Calculated properties

| Compound | Symmetry | System | Functional | Remark | Result |
|---|---|---|---|---|---|
| Mo7RuN8 | P3m1 | - | PBEsol | - | DOS within ~0.4 eV of EF 0.392 states/eV per atom |
| hafnium zirconium titanium nitride HfZr2Ti4N7 | R3m | - | r2SCAN | - | DOS within ~0.4 eV of EF 0.380 states/eV per atom |
| Pd6CuIn5 intermetallic | C2/m | - | BEEF-vdW | - | DOS within ~0.4 eV of EF 0.373 states/eV per atom |
| TaRuCuPt3 intermetallic | R3m | - | HSE03 | - | DOS within ~0.4 eV of EF 0.668 states/eV per atom |
| Sc4GeS2 | P2_1/m | neutral V_Ge center, 28-atom host supercell | HSEsol | - | DOS within ~0.4 eV of EF 0.483 states/eV per atom |
| LaYRh4Si4 | Cmmm | - | r2SCAN | - | DOS within ~0.4 eV of EF 0.447 states/eV per atom |
| zirconium platinum antimonide Zr6PtSb2 | P31m | - | MS-B86bl | - | DOS within ~0.4 eV of EF 0.717 states/eV per atom |
| NiAg7 intermetallic | Fm-3m | Cu_Ag center (next to 12 Ag), on 1 of 28 sublattice sites | vdW-DF-cx | doubtful | DOS within ~0.4 eV of EF 0.390 states/eV per atom |
| Ru3Pt5 intermetallic | P4/mmm | - | rev-vdW-DF2 | - | DOS within ~0.4 eV of EF 1.295 states/eV per atom |
| yttrium tungsten oxide YWO4 | C2/c | - | PBEsol | - | DOS within ~0.4 eV of EF 0.458 states/eV per atom |
| Heusler AlRu2Nb | - | Fe_Ru center, on 1 of 16 sublattice sites | HSE06 | - | DOS within ~0.4 eV of EF 0.023 states/eV per atom |
| palladium fluoride Pd2F5 | P-1 | - | HISS | doubtful: the result may owe much to the strain of another method's geometry | DOS within ~0.4 eV of EF 0.242 states/eV per atom |
| Nb9Mo7 intermetallic | Pm-3m | Ta_Nb center (next to 8 Nb), on 1 of 18 sublattice sites | PBEsol | - | DOS within ~0.4 eV of EF 0.742 states/eV per atom |
| Ru3Mo3Ni2 | P4mm | - | HSE06 | - | DOS within ~0.4 eV of EF 0.578 states/eV per atom |
| Ti5Se4 | I4/m | La substituting for Ti (7-fold site), 10% La | PBEsol | - | DOS within ~0.4 eV of EF 0.793 states/eV per atom |
| Al5In3P6Sb2 | Cm | neutral V_P center (site 1 of 6), 48-atom host supercell | r2SCAN | - | DOS within ~0.4 eV of EF 0.088 states/eV per atom |
| CoNi4 intermetallic | R-3m | neutral V_Ni center (next to 3 Co and 9 Ni), 35-atom host supercell | r2SCAN | - | DOS within ~0.4 eV of EF 1.096 states/eV per atom; spin polarisation of the electronic states near the Fermi level -74.26 %; total spin moment ms of the cell 32.01 Bohr magnetons; largest local spin magnetic moment μ_spin 1.932 Bohr magnetons |
| scandium nickel gallium silicide Sc3NiGa3Si2 | P31m | neutral Ga_Si center, 27-atom host supercell | LDA | - | DOS within ~0.4 eV of EF 0.440 states/eV per atom |
| HfTe | P-6m2 | neutral Hf interstitial, 36-atom cell | HSE12 | - | DOS within ~0.4 eV of EF 0.211 states/eV per atom |
| Pt3Pd5 intermetallic | R-3m | neutral Pt_Pd center (site 1 of 3), 32-atom host supercell | HSE03 | - | DOS within ~0.4 eV of EF 1.305 states/eV per atom |
| Ba2MgAg3Zn4 intermetallic | P-4m2 | neutral Ag_Zn center (site 2 of 3), 30-atom host supercell | PBEsol | - | DOS within ~0.4 eV of EF 0.544 states/eV per atom |
| Ti6FeIn2 intermetallic | P-62m | Zr_Ti center (13-fold site), on 1 of 18 sublattice sites | r2SCAN+SOC | - | DOS within ~0.4 eV of EF 1.098 states/eV per atom |
| Fe2P-type Pt2Ge | P-62m | - | HISS+SOC | - | DOS within ~0.4 eV of EF 0.173 states/eV per atom |
| LaPt4CuGa2 | R-3m | Zn substituting for Ga, 1 in 8 | HSE06 | - | DOS within ~0.4 eV of EF 0.344 states/eV per atom |